| compound | symmetry | case | functional | result |
|---|---|---|---|---|
| orthorhombic-I HfO2 | Pbca | Sc on Hf's site | r2SCAN with HSE06 band edges | zero-phonon line energy E_ZPL for capture of an electron by the defect with charge 0 5.00 eV; dFC (electron capture, initial charge state 0) 1.13 eV; average phonon energy ⟨ħω⟩ for electron trapping at a defect of charge 0 52 meV; S (Huang–Rhys, lower bound) for e⁻ capture at q = 0 21.8; classical energy barrier to non-radiative electron capture by the defect in charge state 0 3.33 eV; photoluminescence peak energy for radiative recombination of a conduction-band electron with the defect in charge state 0 3.87 eV |
| c-indium sesquioxide | - | Si-Ti pair (Si_In–Ti_In) | HSE06 hybrid DFT | pairing energy (Si_In⁺¹ + Ti_In⁺¹ + h⁺ ⇌ (Si_In-Ti_In)⁺³, positive = bound) 0.26 eV; pairing energy (Si_In⁺¹ + Ti_In⁺¹ ⇌ (Si_In-Ti_In)⁺², positive = bound) 0.14 eV |